Simulation summary

[DFT-r2SCAN] Sr2Mg2In3 intermetallic [Cmcm, orthorhombic]: product of resistivity and electron mean free path along the least favourable axis = 31.8 ×10⁻¹⁶ Ω m²
[r2SCAN+SOC] Zn3Sn2O7 [Cmc21]: bandgap (r2SCAN, SOC included) = 1.88 eV
[DFT-r2SCAN] HfCo6Ga5 intermetallic [Cmmm, orthorhombic]: EFG V_zz (Hf) = 1.52 ×10²¹ V/m², η_Q(Hf) = 0.13, Hf quadrupolar coupling constant C_Q (absolute value) = 124 MHz, highest Hf NQR frequency = 26.5 MHz
[DFT-r2SCAN] scandium cobalt silicide (ScCo6Si6) [P6/mmm, hexagonal]: elastic constant C11 = 391 GPa, elastic constant C12 = 110 GPa, elastic constant C13 = 91.3 GPa, elastic constant C33 = 560 GPa, elastic constant C44 = 123 GPa
[DFT-r2SCAN] Mg3PdCu2 intermetallic [P-3m1, trigonal]: color coordinate L* = 88, a* (CIELAB colour) = -1, CIE b* = 1, CIE 1976 a,b chroma = 1
[DFT-r2SCAN] sodium thallium zinc fluoride (NaTl3Zn2F8) [P-3m1, trigonal]: electron DOS mass m_de = 1.4 m_e, 300 K effective density of conduction-band states N_C = 4.2e+19 cm⁻³, spacing of the two lowest CBs = 0.93 eV, hole effective mass = 4.0 m_e, density-of-states mass m_d* for holes = 10 m_e, hole effective density of states (Nv) at 300 K = 8.3e+20 cm⁻³
[DFT-r2SCAN] Ca4In2Sn5 intermetallic [P2/m, monoclinic]: per-atom electron population of the occupied In(5s) states = 1.3, In 5s-band center vs. E_F (occupied states) = -5.71 eV, per-atom electron population of the occupied In(5p) states = 2.5, In 5p-band center vs. E_F (occupied states) = -2.76 eV, per-atom electron population of the occupied Sn(5s) states = 1.6, Sn 5s-band center vs. E_F (occupied states) = -7.07 eV
[DFT-r2SCAN] bismuth iridium oxide (Bi6IrO12) [R-3, rhombohedral]: mean combined spin moment of each Ir atom and the polarization it induces = 2.64 μ_B
[DFT-r2SCAN] La3Zn2In2 [C2/m]: closest Zn–Zn contact distance = 2.51 Å, closest Zn–In contact distance = 2.81 Å, closest La–Zn contact distance = 3.18 Å
[DFT-r2SCAN] CaCu3Se3 [R-3]: 400–700 nm absorption cross section per volume of a sphere in water in the small-particle limit = 2.5 μm²/μm³, 700–1350 nm absorption cross section per volume of a sphere in water in the small-particle limit = 16 μm²/μm³
[r2SCAN+U+rVV10] lithium thallium chromium chloride (LiTl2CrCl6) [P-3m1, trigonal]: Cr-projected spin moment magnitude from a calculation with spin-orbit coupling = 2.72 μ_B
[r2SCAN+U] strontium chromium tin oxide (Sr2CrSnO6) [C2/m, monoclinic]: magnetic moment at the Cr site = 1.69 μ_B
[DFT-r2SCAN] YRh3Zn2 [P6/mmm]: ε_2 at 0.5 eV excluding the intraband (Drude) term = 59, ε_2 at 0.75 eV excluding the intraband (Drude) term = 60, ε_2 at 1 eV excluding the intraband (Drude) term = 66, ε_2 at 1.25 eV excluding the intraband (Drude) term = 46, ε_2 at 1.5 eV excluding the intraband (Drude) term = 29, ε_2 at 2 eV excluding the intraband (Drude) term = 16
[DFT-r2SCAN] B2 Ir2 La1 N2 Y1 [P4mm, tetragonal], 193Ir Mössbauer parameters: Ir isomer shift relative to Ir metal = 0.74 mm/s
[r2SCAN+U] Ag1 Co1 O8 S2 [P-1, triclinic]: hole eff. mass (13° from a) = 3.7 m_e, hole effective mass m_h* at 22° to the [110] axis = 10 m_e, hole mass 16° off the ab-plane normal = 27 m_e
[DFT-r2SCAN] MgCoIrGa intermetallic [F-43m, cubic]: density of states at the Fermi level = 0.24 per eV per atom